Calculated properties

Formula, System, Method, Remark, Result
the reaction CH3CH2C(O)CHCCHCHCH* + O* → CH3CHC(O)CHCCHCHCH* + OH* on Ru(0001), -, rev-vdW-DF2, not checked against measurements, "reaction energy E_rxn, non-interacting separate adsorbates 0.14 eV"
the reaction NH* + O* → OH* + N* on Ir(211), -, r2SCAN+rVV10//rev-vdW-DF2, not checked against measurements, "reaction energy E_rxn, non-interacting separate adsorbates 0.07 eV"
amorphous Al2O3 with 7.2 OH per nm², "reaction O-H* + WCl5 → O-WCl4* + HCl at a full inhibitor layer of acetylacetone (enol) (bound by Hacac + OH* → C5H7O2* + H2O; 3.6 per nm²), less one molecule per cell,, 1.11 nm² cell", optB88-vdW//r2SCAN+rVV10, "not checked against measurements; a product has no bond to the surface, and might desorb; a surface atom is drawn up, over an unknown barrier; one patch of a glass that a learned potential made; the slab has a lower form", "reaction energy before product desorption, relative to the separated reactants -2.01 eV; reaction energy including product desorption, relative to the separated reactants -1.57 eV"
α-cristobalite SiO2(101) surface with a single-silanol density of 4.9 nm⁻², "reaction O-Hf(NEtMe)3* + H → O-Hf(NEtMe)2* + HNEtMe (ligand's removal by a hydrogen atom; following O-H* + Hf(NEtMe)4 → O-Hf(NEtMe)3* + HNEtMe; the grafted Hf is bonded to one O and one OH of the surface), 1.63 nm² slab cell", HSE06-D3(BJ)//r2SCAN+rVV10, not checked against measurements, E_rxn (separated products vs. separated reactants) 0.20 eV
amorphous carbon-doped silicon oxide (SiCOH) with a methyl/Si molar ratio of two thirds (represented by Si27C18O45H54), "reaction Si-O + NH3 → Si-NH2 + H-O of one molecule with one Si-O bond, single 1.63 Å bond picked for low TS energy, attacked Si 4-fold coordinated by O, leaving O 2-fold coordinated by Si, bond angle at that O 126°", rev-vdW-DF2 on r2SCAN+rVV10 geometries, the same calculation in r2SCAN+rVV10 missed its lab check on reaction energies; the glass is a bond-switching model, "net reaction energy E_rxn (reference: molecule in vacuum and empty glass matrix, negative values favorable) 0.13 eV"
"Si(100)(2×1)-Cl, one Cl atop each dimer atom", "etch step (*Ge)SiCl3 → *GeCl + SiCl2(g) (SiCl2 leaving; once the site has reacted with 2 Cl2; Ge in place of three of the site's Si neighbours), lateral cell area of 1.18 nm²", HSE06-D3(BJ)//r2SCAN+rVV10, r2SCAN+rVV10 missed its lab check on desorption; includes the strain of a crowded layer, ΔE_rxn (to separated products) 1.38 eV
"bond-breaking step Si2H6* → SiH3SiH2* + H* on oxygen-precovered molybdenum (110), 8.0 O nm⁻²", simulation cell of 1.12 nm² in the surface plane, rev-vdW-DF2, "not checked against measurements; the layer rearranges into a higher form than its reference, and a lower one may exist; an adsorbate has partly split; an adsorbed state may be short-lived; it may split as it lands", "reaction energy E_rxn, non-interacting separate adsorbates -0.29 eV"
the reaction HCOOH* → HCO* + OH* on Rh(211), -, RPBE//rev-vdW-DF2, not checked against measurements, "reaction energy E_rxn, non-interacting separate adsorbates -0.06 eV"
clean Cu(111), "reaction benzaldehyde → C7H5O* + H* (by C-H scission), lateral cell area: 0.88 nm²", r2SCAN+rVV10, not checked against measurements, "reaction energy before product desorption, relative to the separated reactants -0.54 eV"
SiHF3* → SiHF2* + F* step on the Si-terminated IrSi(011) slab (axes b < a < c), -, RPBE//rev-vdW-DF2, not checked against measurements, "reaction energy E_rxn, non-interacting separate adsorbates -1.20 eV"
the reaction CH3N(C)CH2CN(CH)CH3* → CH3N(C)CH2C* + CH3NCH* on Ni(111), -, optB88-vdW//rev-vdW-DF2, not checked against measurements, "reaction energy E_rxn, non-interacting separate adsorbates -0.72 eV"
Cl-covered Al(111) (3.6 Cl atoms per nm² on the terrace), "etch step *AlCl + *Cl → AlCl2(g) (the Al is an adatom, and takes Cl from the terrace), lateral cell area of 1.10 nm²", r2SCAN+rVV10, not checked against measurements; another form of the site takes a further ligand with no barrier; other bonds change too; the open-shell product is less sure, ΔE_rxn (to separated products) 1.60 eV
fluorosilicate glass (SiOF) with 7 atomic percent fluorine (model composition Si36F8O68), "reaction Si-F + HCl → Si-Cl + HF of one molecule with one Si-F bond, lowest value found among bonds of this type", r2SCAN on r2SCAN+rVV10 geometries, the same calculation in r2SCAN+rVV10 missed its lab check on reaction energies; the glass is a bond-switching model, overall reaction energy from the separated molecule and glass to the reacted glass and gaseous by-product (negative if exothermic) 0.56 eV
dissociation of adsorbed HCHO into CH2* and O* on Si-terminated t-MoSi2(112) (tetragonal), -, r2SCAN+rVV10//rev-vdW-DF2, not checked against measurements, "reaction energy E_rxn, non-interacting separate adsorbates -0.91 eV"
the reaction Mo(CO)4* → Mo(CO)3* + CO* on Si-terminated Mo5Si3(110), -, optB88-vdW//rev-vdW-DF2, this method puts whole depositions too far uphill, "reaction energy E_rxn, non-interacting separate adsorbates -0.36 eV"
a-Si3N4 surface bearing 4.3 NH2 groups and 4.3 NH groups per nm², "reaction [C4H11O3Si]* + Mo(CO)6 → [C4H11O3Si]Mo(CO)5* + CO at a full inhibitor layer of butyltrihydroxysilane (bound by Si(nBu)(OH)3 + NH2* → SiC4H11O3* + NH3; 3.4 per nm²), less one molecule per cell,, lateral cell area: 1.16 nm²", rev-vdW-DF2//r2SCAN+rVV10, not checked against measurements; its edge-sharing tetrahedra may be unusually reactive; one patch of a glass that a learned potential made; the reference layer relaxed to a lower form; the slab has a lower form, "reaction energy before product desorption, relative to the separated reactants 0.24 eV"
the reaction Ta(CH3)3Cl2* → Ta(CH2)(CH3)2Cl2* + H* on N-terminated ε-TaN(10-11), -, RPBE//rev-vdW-DF2, this method puts whole depositions too far uphill, "reaction energy E_rxn, non-interacting separate adsorbates -0.98 eV"
Si0.5Ge0.5(100)(2×1) with one F per dimer atom, "etch step (*Si)2GeF2 + H(g) → (*Si)GeHF2 + *Si• (H• breaking the Ge-Si back bond, from the Ge side; once the site has reacted with 1 F2), initial bond lengths at one Ge site: Ge–F 1.72 and 1.77 Å, Ge–Si 2.39 and 2.40 Å, cell area 1.22 nm²", HSE06-D3(BJ)//r2SCAN+rVV10, not checked against measurements; one random arrangement of the alloy, energy change from the separated reactants to the product -1.12 eV
reaction Ir(Me-amd)* → Ir* + Me-amd* on Al/Ir-terminated IrAl(110), "Me-amd: N,N'-dimethylacetamidinate", rev-vdW-DF2, this method puts whole depositions too far uphill, "reaction energy E_rxn, non-interacting separate adsorbates 0.13 eV"
conversion of Al(N(CH3)2)* + H* to Al* + HN(CH3)2* over NiAl(110) (Al/Ni-terminated), -, rev-vdW-DF2, this method puts whole depositions too far uphill, "reaction energy E_rxn, non-interacting separate adsorbates 0.62 eV"
SiF3CH3* ⟶ SiF2CH3* + F* at the Ni-terminated (100) facet of δ-phase Ni2Si (lattice constants b < a < c), -, RPBE//rev-vdW-DF2, not checked against measurements, "reaction energy E_rxn, non-interacting separate adsorbates 0.31 eV"
dissociation of CH2CC* into CH2C* and C* on Mo/N-terminated β-Mo2N(001), -, r2SCAN+rVV10//rev-vdW-DF2, not checked against measurements; the program warned about an electronic state, "reaction energy E_rxn, non-interacting separate adsorbates -0.67 eV"
otherwise H-covered 4H-SiC(11-20), "reaction SiH3* → SiH2* + H* (decomposition of an adsorbed fragment; the group's H moves to a surface C atom that is bonded to its site) at two bonded surface atoms (Si-SiH3 and bare C), 1.07 nm² cell", ωB97M-V//r2SCAN+rVV10, not checked against measurements, "reaction energy, E(products) − E(reactants) -0.63 eV"
a-HfO2 (6.7 OH/nm²), "reaction O-H* + Hf(NMe2)4 → O-Hf(NMe2)3* + HNMe2 (Hf(NMe2)4 = tetrakis(dimethylamido)hafnium) at a full inhibitor layer of trichloro(propyl)silane (bound by Si(nPr)Cl3 + H* → SiC3H7Cl2* + HCl; 2.5 per nm²), less one molecule per cell,, lateral cell area: 1.19 nm²", rev-vdW-DF2//r2SCAN+rVV10, "not checked against measurements; a surface atom is drawn up, over an unknown barrier; one patch of a glass that a learned potential made", "reaction energy before product desorption, relative to the separated reactants -1.10 eV; reaction energy including product desorption, relative to the separated reactants -0.40 eV"